Task: estimate the r2SCAN+rVV10 result for Si(100)-(2×1), with one H on each dimer atom, after adsorbing 5.1 HF per nm² (1.18 nm² cell) (remark: a rebuilt layer, which a real surface needn't reach; this method missed its lab check on level shifts).
Answer: highest occupied level of the slab (relative to vacuum) -5.74 eV and lowest unoccupied level of the slab (relative to vacuum) -4.11 eV

Q: What does r2SCAN+rVV10 give for the etch step (*O)SiF3 + HF(g) + H2O(g) → *OH + H2O(g) + SiF4(g) (HF breaking the last Si-O back bond, with H2O as the proton's relay; once the site has reacted with 1 HF) on α-quartz SiO2(0001) slab terminated with 9.7 fluorine atoms per nm² (lateral cell size: 1.44 nm²) (remark: one edge is a state of the slab's back)?
A: The highest occupied level of the slab (before the step, relative to vacuum) is -9.24 eV, the lowest unoccupied level of the slab (before the step, relative to vacuum) is -2.68 eV, the highest occupied level of the slab (after the step, with any gaseous product gone, relative to vacuum) is -9.00 eV and the lowest unoccupied level of the slab (after the step, with any gaseous product gone, relative to vacuum) is -2.51 eV.

Task: estimate the r2SCAN+rVV10 result for the etch step (*N)3Si(NH2) + HF(g) + H2O(g) → (*N)3SiF + H2O(g) + NH3(g) (HF replacing NH2, with H2O as the proton's relay) on amorphous Si3N4 surface terminated with 4.3 NH2 and 4.3 NH per nm² (Si center with Si-N distances of 1.73, 1.73, 1.79 and 1.79 Å before reaction, 1.73 Å bond cleaved, 1.16 nm² simulation cell) (remark: its edge-sharing tetrahedra may be unusually reactive; one patch of a glass that a learned potential made; one site of one small amorphous model; the surface is metastable, as it has a lower form).
Answer: highest occupied level of the slab (after the step, with any gaseous product gone, relative to vacuum) -4.91 eV, lowest unoccupied level of the slab (after the step, with any gaseous product gone, relative to vacuum) -1.03 eV and change in the cell's outward dipole (after the step, with any gaseous product gone, from the surface before the step) -0.25 e Å